DFT results

Task: estimate the r2SCAN+rVV10 result for the reaction O-H* + Ru(cymene)(chd) → O-Ru(chd)(cymene·H)* (Ru(cymene)(chd) = (1,3-cyclohexadiene)(p-cymene)ruthenium) on amorphous WO3 with 4.1 OH per nm² (a model of tungsten's native oxide) (1.46 nm² cell) (remark: this method missed its lab check on barriers; a lower path may exist; one patch of a glass that a learned potential made).
Answer: transition-state energy (relative to the separated reactants) 0.74 eV

Task: estimate the PBE0-D3(BJ)/SMD//B3LYP-D4 with no outer waters result for the aqueous conversion of [VO2(H2O)4]⁺ (distorted octahedral, singlet) to [VO(OH)2(H2O)]⁺ (tetrahedral, singlet) (atom balance closed with H2O(liq)) (remark: not checked against measurements).
Answer: standard Gibbs energy change at 25 °C 5.2 kJ/mol

Task: estimate the r2SCAN+rVV10 result for the band of the O-H stretch of weakly hydrogen-bonded OH bonded to Si (the lower in wavenumber of 2 such; one mode per cell) at the reacting site after the step Hf-O-H* + HfCl4 → Hf-O-HfCl3* + HCl (earlier: HfCl4 binds at O-H and loses Cl as HCl, then H2O replaces the grafted group's Cl with OH, releasing HCl (three times)) on Q³ α-cristobalite SiO2(101) surface (4.9 SiOH nm⁻²) (cell covering 1.6 square nanometres) (remark: such values missed their lab check in r2SCAN+rVV10; the product may have lower forms).
Answer: harmonic wavenumber 3641 cm-1 and harmonic wavenumber with D in place of H 2652 cm-1

Q: What does r2SCAN with HSE06 band edges give for the Ru_{i} defect in zinc-blende boron monophosphide (remark: a lower state may be missing; less sure for a partly filled d or f shell)?
A: The transition level above valence band (+1/0) is 0.78 eV, the transition level below conduction band (+1/0) is 1.19 eV, the transition level above valence band (0/-1) is 1.71 eV and the transition level below conduction band (0/-1) is 0.25 eV.